DFT results

W–Br bond scission of WBr* to W* + Br* over the Si termination of tetragonal WSi2(112) by harmonic transition-state theory on optB88-vdW//rev-vdW-DF2 (remark: the same calculation in rev-vdW-DF2 missed its lab check on barriers) → log10 of the forward rate constant in s⁻¹ at 200 °C -0.3, log10 of the forward rate constant in s⁻¹ at 300 °C 1.9, log10 of the forward rate constant in s⁻¹ at 400 °C 3.5, log10 of the reverse rate constant in s⁻¹ at 300 °C, per site at unit coverages 10.5
reaction Ni(tmeda)Cl2* → Ni(CH3N(CH2)CH2CH2N(CH3)CH3)Cl2* + H* on Ni/Si-terminated NiSi(111) precovered with 2.6 Si per nm², 1.54 nm² cell, tmeda: tetramethylethylenediamine by harmonic transition-state theory on r2SCAN+rVV10//rev-vdW-DF2 (remark: the same calculation in rev-vdW-DF2 missed its lab check on clean surfaces' barriers; an adsorbed state may be short-lived; may be too fast, as any rise to the separated fragments isn't counted; may be bound too weakly, as this method favours another spin) → log10 of the forward rate constant in s⁻¹ at 200 °C -8.3, log10 of the forward rate constant in s⁻¹ at 300 °C -4.4, log10 of the forward rate constant in s⁻¹ at 400 °C -1.7
MoSi2(110) surface step CH2NH(a) → CH2N(a) + H(a) (tetragonal phase, Mo/Si-terminated) by harmonic transition-state theory on RPBE//rev-vdW-DF2 → log10 of the forward rate constant in s⁻¹ at 200 °C 0.7, log10 of the forward rate constant in s⁻¹ at 300 °C 3.0, log10 of the forward rate constant in s⁻¹ at 400 °C 4.7, log10 of the reverse rate constant in s⁻¹ at 300 °C, per site at unit coverages 0.8, log10 of the reactive sticking coefficient at 300 °C -4.6
elementary step CH3C(C)CC(CH3)CO* + * → CH3C(C)CCCH3* + CO* on Ru(10-11) by harmonic transition-state theory on RPBE//rev-vdW-DF2 → log10 of the forward rate constant in s⁻¹ at 200 °C 5.7, log10 of the forward rate constant in s⁻¹ at 300 °C 7.2, log10 of the forward rate constant in s⁻¹ at 400 °C 8.3, log10 of the reverse rate constant in s⁻¹ at 300 °C, per site at unit coverages -0.4
CHC* → CH* + C* on Al-terminated RuAl(100) by harmonic transition-state theory on rev-vdW-DF2 (remark: this method missed its lab check on barriers) → log10 of the forward rate constant in s⁻¹ at 200 °C -5.0, log10 of the forward rate constant in s⁻¹ at 300 °C -1.9, log10 of the forward rate constant in s⁻¹ at 400 °C 0.3, log10 of the reverse rate constant in s⁻¹ at 300 °C, per site at unit coverages 5.3
decomposition of surface-bound CH3C(CH3)OH to surface-bound CH3C(CH2)OH and hydrogen adatom on Rh(111) by harmonic transition-state theory on RPBE//rev-vdW-DF2 → log10 of the forward rate constant in s⁻¹ at 200 °C 7.2, log10 of the forward rate constant in s⁻¹ at 300 °C 8.2, log10 of the forward rate constant in s⁻¹ at 400 °C 8.9, log10 of the reverse rate constant in s⁻¹ at 300 °C, per site at unit coverages 6.7
elementary step H2* → 2H* on Mo(110) in the presence of 1.1 C6H6* per nm², A = 1.75 nm² by harmonic transition-state theory on r2SCAN+rVV10//rev-vdW-DF2 (remark: the same calculation in rev-vdW-DF2 missed its lab check on clean surfaces' barriers) → log10 of the forward rate constant in s⁻¹ at 200 °C 13.0, log10 of the forward rate constant in s⁻¹ at 300 °C 13.1, log10 of the forward rate constant in s⁻¹ at 400 °C 13.1, log10 of the reverse rate constant in s⁻¹ at 300 °C, per site at unit coverages 3.4, base-10 logarithm of the reaction probability per incident gas molecule at 300 °C, if not blocked by the layer 0.0
reaction Ta(NH3)Cp(CO)* → TaCp(CO)* + NH3* on N-terminated ε-TaN(10-11) by harmonic transition-state theory on rev-vdW-DF2 (remark: this method missed its lab check on barriers; the barrier may be far too high, as the path may not begin at the reactant's lowest pose) → log10 of the forward rate constant in s⁻¹ at 200 °C 7.2, log10 of the forward rate constant in s⁻¹ at 300 °C 8.4, log10 of the forward rate constant in s⁻¹ at 400 °C 9.3, log10 of the reverse rate constant in s⁻¹ at 300 °C, per site at unit coverages 0.2
the reaction CH3NH* → CH2NH* + H* on Si-terminated IrSi(011) (axes b < a < c) by harmonic transition-state theory on RPBE//rev-vdW-DF2 → log10 of the forward rate constant in s⁻¹ at 200 °C 3.1, log10 of the forward rate constant in s⁻¹ at 300 °C 4.6, log10 of the forward rate constant in s⁻¹ at 400 °C 5.7, log10 of the reverse rate constant in s⁻¹ at 300 °C, per site at unit coverages 11.8
reaction Al(iPr-amd)(CH3)* → Al(CH3)* + iPr-amd* on Al-terminated θ-CuAl2(001), iPr-amd: N,N'-diisopropylacetamidinate by harmonic transition-state theory on r2SCAN+rVV10//rev-vdW-DF2 (remark: the same calculation in rev-vdW-DF2 missed its lab check on barriers; the saddle has no imaginary mode on a rigid slab) → log10 of the forward rate constant in s⁻¹ at 200 °C 0.1, log10 of the forward rate constant in s⁻¹ at 300 °C 2.4, log10 of the forward rate constant in s⁻¹ at 400 °C 3.9, log10 of the reverse rate constant in s⁻¹ at 300 °C, per site at unit coverages 2.0
the reaction Ir(CH2CHCH2)2* + O* → Ir(CH2CHCH2)(CH2CHCH)* + OH* on Ir(211) by harmonic transition-state theory on RPBE//rev-vdW-DF2 → log10(kf/s⁻¹) at 200 °C, per site at unit coverages -3.5, log10(kf/s⁻¹) at 300 °C, per site at unit coverages -0.7, log10(kf/s⁻¹) at 400 °C, per site at unit coverages 1.3, log10 of the reverse rate constant in s⁻¹ at 300 °C, per site at unit coverages -0.8
bond cleavage in Mo(C6H6)(NH3)* yielding Mo(C6H6)(NH2)* and H* on the Mo/N-terminated (001) facet of β-phase Mo2N by harmonic transition-state theory on r2SCAN+rVV10//rev-vdW-DF2 (remark: the same calculation in rev-vdW-DF2 missed its lab check on barriers; close to its periodic image, so may depend on the cell's size) → log10 of the forward rate constant in s⁻¹ at 200 °C 3.1, log10 of the forward rate constant in s⁻¹ at 300 °C 4.7, log10 of the forward rate constant in s⁻¹ at 400 °C 5.8
surface step CH3CH2CH2C(ads) → CH3CH2CHC(ads) + H(ads) on CsCl-structured RuSi(110) with mixed Ru/Si termination by harmonic transition-state theory on rev-vdW-DF2 (remark: this method missed its lab check on barriers) → log10 of the forward rate constant in s⁻¹ at 200 °C 10.4, log10 of the forward rate constant in s⁻¹ at 300 °C 10.8, log10 of the forward rate constant in s⁻¹ at 400 °C 11.1, log10 of the reverse rate constant in s⁻¹ at 300 °C, per site at unit coverages 9.2
HCOOH + O → HCOO + OH reaction with all species adsorbed on W(110) by harmonic transition-state theory on optB88-vdW//rev-vdW-DF2 (remark: the same calculation in rev-vdW-DF2 missed its lab check on barriers) → log10(kf/s⁻¹) at 200 °C, per site at unit coverages 8.9, log10(kf/s⁻¹) at 300 °C, per site at unit coverages 9.6, log10(kf/s⁻¹) at 400 °C, per site at unit coverages 10.1, log10 of the reverse rate constant in s⁻¹ at 300 °C, per site at unit coverages 11.2
CH3C + O → CH2C + OH reaction with all species adsorbed on Cu(111) by harmonic transition-state theory on RPBE//rev-vdW-DF2 → log10(kf/s⁻¹) at 200 °C, per site at unit coverages 3.9, log10(kf/s⁻¹) at 300 °C, per site at unit coverages 5.4, log10(kf/s⁻¹) at 400 °C, per site at unit coverages 6.5, log10 of the reverse rate constant in s⁻¹ at 300 °C, per site at unit coverages 3.6
Al(C2H5)Cl2(a) → AlCl2(a) + C2H5(a) at the Al-terminated Al3Ti(110) surface by harmonic transition-state theory on rev-vdW-DF2 (remark: this method missed its lab check on barriers) → log10 of the forward rate constant in s⁻¹ at 200 °C 8.4, log10 of the forward rate constant in s⁻¹ at 300 °C 9.1, log10 of the forward rate constant in s⁻¹ at 400 °C 9.6, log10 of the reverse rate constant in s⁻¹ at 300 °C, per site at unit coverages 11.2, log10 of the reactive sticking coefficient at 300 °C 0.0